A neutral Ga interstitial in HfCo2Ga (P63/mmc) (32-atom cell) was studied in r²SCAN (remark: doubtful: the cells may be in different spin or electronic states, so their differences needn't come from the stated change), where its average DOS within approximately ±0.4 eV of the Fermi level equals 0.573 states/eV per atom and its net spin magnetic moment per cell equals 9.548 Bohr magnetons. A neutral vacant iron site (VFe) (next to 2 Fe and 10 Pd) in Fe3Pd5 (Cmmm) (32-atom cell) was studied in SOGGA, where its average DOS within approximately ±0.4 eV of the Fermi level equals 0.904 states/eV per atom, its spin polarization near EF equals -56.89 %, its net spin magnetic moment per cell equals 41.11 Bohr magnetons and its maximum atom-resolved spin moment equals 3.165 Bohr magnetons. NiAl3 (Pmmm) was studied in LAK, where its average DOS within approximately ±0.4 eV of the Fermi level equals 0.361 states/eV per atom. Within HSE03, neutral zirconium on the tellurium site (ZrTe) (next to 2 Ti and 1 Zr) in a sheet of Zr2TiTe6 (27-atom cell) is found to have an average DOS within approximately ±0.4 eV of the Fermi level of 0.413 states/eV per atom. Within HSE06, La3Pd2Ni7 (C2/m) is found to have an average DOS within approximately ±0.4 eV of the Fermi level of 0.406 states/eV per atom. Within r2SCAN+SOC, an indium substitutional on gallium (InGa) in Sc4RhPd2Ga (R-3m) (1 in 4) is found to have an average DOS within approximately ±0.4 eV of the Fermi level of 0.559 states/eV per atom. Within LDA, LaPd2ZnHg (F222) is found to have an average DOS within approximately ±0.4 eV of the Fermi level of 0.520 states/eV per atom. Within HSE03, a sulfur substitutional on oxygen (SO) in Y2BiO2 (I4/mmm) (1 in 10) is found to have an average DOS within approximately ±0.4 eV of the Fermi level of 0.121 states/eV per atom. Mn2CoCuZn4 (Pmmm) was studied in GGA-PBEsol, where its average DOS within approximately ±0.4 eV of the Fermi level equals 0.586 states/eV per atom, its spin polarization near EF equals -40.57 % and its maximum atom-resolved spin moment equals 3.003 Bohr magnetons. A vanadium substitutional on niobium in HfNb2C2 (C2/m) (1 in 14) was studied in HISS, where its average DOS within approximately ±0.4 eV of the Fermi level equals 0.233 states/eV per atom. Within HSE06, a neutral oxygen interstitial defect (O_i) in Sc4Ru3Si (P4/mmm) (32-atom cell) is found to have an average DOS within approximately ±0.4 eV of the Fermi level of 0.349 states/eV per atom. Within LDA, a gold substitutional on cobalt (AuCo) in Mn2Fe5Co (I4/mmm) (1 in 4) is found to have an average DOS within approximately ±0.4 eV of the Fermi level of 1.387 states/eV per atom, a spin polarization near EF of 24.59 %, a net spin magnetic moment per cell of 54.97 Bohr magnetons and a maximum atom-resolved spin moment of 2.053 Bohr magnetons.